MnHAsO4·H2O (P21) by r2SCAN+U+rVV10 => net magnetic moment 0.00 μB/atom
KPd4Sr (F-43m, #216) by r²SCAN => states at the Fermi level per eV per atom of its element (Sr 4d) 0.13, states at the Fermi level per eV per atom of its element (Pd 4d) 0.58